First-principles data

crystal  system  method  remark  result
aqueous Si(OH)₃-OSi(OSiH₃)₃ + OH⁻ reaction (Si–O cleavage, SiO₂ cluster model)  3 further explicit waters, etchant at 1 mol/L, associative path  ωB97M-V/C-PCM//B3LYP-D4  this method missed its lab check  Gibbs free energy barrier at 25 °C (largest rise from the reactants or any preceding minimum) 40.1 kJ mol⁻¹; log10(k_Eyring/s⁻¹) per bond at 25 °C with 1 mol/L etchant 5.8
Ga-O bond breaking by acid hydrolysis (H₃O⁺, aqueous) in the GaF₂(H₂O)-OGa(OH)₂(H₂O) cluster model of Ga₂O₃  3 further explicit waters, etchant at 1 mol/L, hydrolysis  r²SCAN-D4/SMD//B3LYP-D4  this method missed its lab check; the metal has fewer neighbors than in many solids, so may react far more easily than its film; the metal may hold too few waters; ωB97M-V's barriers on metals are below measured ones; forms with a further bridge, which can be much lower, were left out  Gibbs free energy barrier at 25 °C (largest rise from the reactants or any preceding minimum) 44.7 kJ mol⁻¹; log10(k_Eyring/s⁻¹) per bond at 25 °C with 1 mol/L etchant 5.0
Ti-O scission by HOAc (aqueous, TiO₂ modeled as the cluster Ti(OH)₃-OTi(OH)₃)  3 further explicit waters, etchant at 1 mol/L, a path on which the metal first binds the new group  ωB97M-V/C-PCM//B3LYP-D4  this method missed its lab check; rough, as its top isn't a saddle; B3LYP-D4 and ωB97M-V disagree, so the saddle may be misplaced; the metal has fewer neighbors than in many solids, so may react far more easily than its film; the metal may hold too few waters; ωB97M-V's barriers on metals are below measured ones; forms with a further bridge, which can be much lower, were left out  Gibbs free energy barrier at 25 °C (largest rise from the reactants or any preceding minimum, including off-path minima) 67.3 kJ mol⁻¹; log10(k_Eyring/s⁻¹) per bond at 25 °C with 1 mol/L etchant 1.0
the aqueous oxidation of the Ge-Si bond of GeH(SiH3)F-SiH3 (a cluster model of SiGe) by HO2⁻  3 further explicit waters, etchant at 1 mol/L, multistep oxidation  r²SCAN-D4/SMD//B3LYP-D4  this method missed its lab check; ωB97M-V's barriers for Ge and SiGe are far above those from measured etch rates  Gibbs free energy barrier at 25 °C (largest rise from the reactants or any preceding minimum, including off-path minima) 22.2 kJ mol⁻¹; log10(k_Eyring/s⁻¹) per bond at 25 °C with 1 mol/L etchant 8.9
aqueous-phase oxidation of GeH(SiH₃)(OH)-SiH₃ at its Ge-Si bond by a peracetic acid/HF mixture (SiGe cluster model)  3 further explicit waters, etchant at 1 mol/L, its parts already together, multistep oxidation  r²SCAN-D4/SMD//B3LYP-D4  this method missed its lab check; ωB97M-V's barriers for Ge and SiGe are far above those from measured etch rates  Gibbs free energy barrier at 25 °C (largest rise from the reactants or any preceding minimum) 54.7 kJ mol⁻¹; common logarithm of the transition-state theory (TST) rate per bond per second with 1 molar pre-associated etchant at 25 °C 3.2
aqueous ZrF₃-OZr(OH)₃ + OH⁻ reaction (Zr–O cleavage, ZrO₂ cluster model)  3 further explicit waters, etchant at 1 mol/L, hydrolysis  ωB97M-V/C-PCM//B3LYP-D4  this method missed its lab check; the metal has fewer neighbors than in many solids, so may react far more easily than its film; the metal may hold too few waters; ωB97M-V's barriers on metals are below measured ones; forms with a further bridge, which can be much lower, were left out  Gibbs free energy barrier at 25 °C (largest rise from the reactants or any preceding minimum) 78.7 kJ mol⁻¹; log10(k_Eyring/s⁻¹) per bond at 25 °C with 1 mol/L etchant -1.0
aqueous Ge(SiH₃)₃-SiH₃ + NH₂O⁻ reaction (Ge–Si cleavage, SiGe cluster model)  3 further explicit waters, etchant at 1 mol/L, an alternative to the lowest path found, direct path with no adduct  r²SCAN-D4/SMD//B3LYP-D4  this method missed its lab check; ωB97M-V's barriers for Ge and SiGe are far above those from measured etch rates  Gibbs free energy barrier at 25 °C (largest rise from the reactants or any preceding minimum) 146.6 kJ mol⁻¹
aqueous Si-Cl bond breaking on post-halogen-etch Si (Si(SiH₃)₃-Cl cluster) with HF as the attacking species  2 further explicit waters, etchant at 1 mol/L, associative path  ωB97M-V/C-PCM//B3LYP-D4  this method missed its lab check  Gibbs free energy barrier at 25 °C (largest rise from the reactants or any preceding minimum) 75.8 kJ mol⁻¹; log10(k_Eyring/s⁻¹) per bond at 25 °C with 1 mol/L etchant -0.5
aqueous cleavage of the Si-H bond of SiH-H on an edge of a ten-atom cage cut from silicon and capped with H, as on a (100) face (a cluster model of silicon) by OH⁻ with N(CH3)4⁺  3 further explicit waters, etchant at 1 mol/L, its parts already together, associative path  ωB97M-V/SMD//B3LYP-D4  this method missed its lab check; B3LYP-D4 and ωB97M-V disagree, so the saddle may be misplaced  Gibbs free energy barrier at 25 °C (largest rise from the reactants or any preceding minimum) 51.0 kJ mol⁻¹; common logarithm of the transition-state theory (TST) rate per bond per second with 1 molar pre-associated etchant at 25 °C 3.9
W-O bond breaking by acid hydrolysis (H₃O⁺, aqueous) in the WO₂(OH)-OWO₂OH cluster model of WO₃  6 further explicit waters, etchant at 1 mol/L, hydrolysis  r²SCAN-D4/SMD//B3LYP-D4  this method missed its lab check; the metal has fewer neighbors than in many solids, so may react far more easily than its film; the metal may hold too few waters; ωB97M-V's barriers on metals are below measured ones; forms with a further bridge, which can be much lower, were left out  Gibbs free energy barrier at 25 °C (largest rise from the reactants or any preceding minimum) 54.4 kJ mol⁻¹; log10(k_Eyring/s⁻¹) per bond at 25 °C with 1 mol/L etchant 3.3
breaking of the Ge-Si bond in a cluster model of SiGe, Ge(SiH₃)(OH)₂-SiH₃, on reaction with HF in the aqueous phase  2 further explicit waters, etchant at 1 mol/L, an alternative to the lowest path found, direct path with no adduct  PBE0-D3(BJ)/SMD//B3LYP-D4  this method missed its lab check; ωB97M-V's barriers for Ge and SiGe are far above those from measured etch rates  Gibbs free energy barrier at 25 °C (largest rise from the reactants or any preceding minimum) 158.6 kJ mol⁻¹
OH⁻/N(CH₃)₄⁺ attack on the Si–N bond of Si(OSiH₃)(NH₂)₂–NHSiH₃ (SiON cluster model) in water  3 further explicit waters, etchant at 1 mol/L, its parts already together, an alternative to the lowest path found, associative path  ωB97M-V/SMD//B3LYP-D4  this method missed its lab check; ωB97M-V's Si-N barriers are far below those from measured etch rates  Gibbs free energy barrier at 25 °C (largest rise from the reactants or any preceding minimum) 58.9 kJ mol⁻¹
Si(OH)₃-Si(OH)₃ + F⁻ in water, Si-Si bond cleavage (cluster model of silicon)  3 further explicit waters, etchant at 1 mol/L, associative path  ωB97M-V/C-PCM//B3LYP-D4  this method missed its lab check  Gibbs free energy barrier at 25 °C (largest rise from the reactants or any preceding minimum) 57.7 kJ mol⁻¹; log10(k_Eyring/s⁻¹) per bond at 25 °C with 1 mol/L etchant 2.7
H₃O⁺-promoted acid hydrolysis of the B–O bond of the B(OH)₂–OSi(OH)₃ cluster in water (model of borosilicate glass)  4 further explicit waters, etchant at 1 mol/L, associative path  ωB97M-V/C-PCM//B3LYP-D4  this method missed its lab check; probably too high, as the hydronium must stay beside the bond  Gibbs free energy barrier at 25 °C (largest rise from the reactants or any preceding minimum) 71.4 kJ mol⁻¹; log10(k_Eyring/s⁻¹) per bond at 25 °C with 1 mol/L etchant 0.3
HF-induced splitting of the Si–N bond in a water-solvated silicon nitride cluster (Si(NH₂)₂(OH)-NHSiH₃)  4 further explicit waters, etchant at 1 mol/L, an alternative to the lowest path found, associative path  PBE0-D3(BJ)/SMD//B3LYP-D4  this method missed its lab check; ωB97M-V's Si-N barriers are far below those from measured etch rates  Gibbs free energy barrier at 25 °C (largest rise from the reactants or any preceding minimum) 49.2 kJ mol⁻¹
the aqueous cleavage of the Ge-Si bond of GeH2(SiH3)-SiH3 (a cluster model of SiGe) by HF2⁻  4 further explicit waters, etchant at 1 mol/L, direct path with no adduct  LC-ωPBE-D3(BJ)/SMD//B3LYP-D4  this method missed its lab check; ωB97M-V's barriers for Ge and SiGe are far above those from measured etch rates  Gibbs free energy barrier at 25 °C (largest rise from the reactants or any preceding minimum) 166.6 kJ mol⁻¹; log10(k_Eyring/s⁻¹) per bond at 25 °C with 1 mol/L etchant -16.4